DFT results

| compound | space group | theory | atomic volume [A^3/atom] |
|---|---|---|---|
| monoclinic Sc2InP | C2/m, monoclinic | PBEsol | 21.2 |